Simulation summary

[r2SCAN+D3(BJ)] ZnSe2 [P63/mmc] (remark: doubtful: it includes the strain energy of another functional's geometry): ΔEf = -0.06 eV per atom
[optB86b-vdW] Sr₂ZnBi₂ [Ibam, No. 72]: theoretical E_gap = 0.00 eV
[GW (G0W0@PBE)] ordered AlP₀.₅As₀.₅ [P3m1, No. 156]: theoretical E_gap = 2.39 eV
[PBE0@PBE] ordered In₀.₅Ga₀.₅Se, 2D slab, ε_biax = +0.75% in plane (remark: doubtful): CBM depth below vacuum = 3.99 eV
[MACE-MPA-0 (machine-learned potential)] magnesium tin nitride (MgSnN₂) [P3m1, No. 156]: incompressibility = 116 GPa
[DFT (PBEsol)] ZrO2 [P42/nmc], +2% uniaxial strain along [100], other dimensions held: average nearest-neighbor distance = 2.082 Å, smallest first-neighbour distance of oxygen = 2.075 Å, d_max from O to its first coordination shell = 2.095 Å
[DFT (PBE)] Fe3Co2Pd [P4/mmm], on the lattice of Fe3Co2Ni: near-Fermi-level density of states (DOS, window half-width ≈ 0.2 eV) = 0.986 states/eV per atom, spin polarization near EF = -70.33 %, largest atomic spin magnetic moment = 2.799 μ_B
[DFT (PBEsol)] spinel tin nitride (remark: doubtful): reciprocal of the direction-averaged inverse hole effective mass = 0.793 m0
[TPSS] ScSbSe₂Te, 2D slab, ε_biax = +2% in plane (remark: doubtful): CBM depth below vacuum = 4.33 eV
[HSE06@PBE] silicon phosphide (SiP), 2D slab, ε_biax = -1% in plane: theoretical smallest direct gap = 2.679 eV
[GW (G0W0@PBE)] ordered GaTe₀.₇₅S₀.₂₅ [P3m1, No. 156], (0001) in-plane biaxial strain of -3%, no out-of-plane cell relaxation: theoretical smallest direct gap = 1.060 eV
[DFT (PBE)] Y₃NiGe₂ [Pnma, No. 62]: lattice parameter along the a axis = 11.40 Å, lattice parameter b = 4.163 Å, lattice parameter c = 11.35 Å